{"formula": "the reaction CH3CNHC* → CH3CNC* + H* on Ru(0001)", "xc": "r²SCAN+rVV10//rev-vdW-DF2", "remark": "not checked against measurements", "reaction energy (each species adsorbed separately) [eV]": -0.22}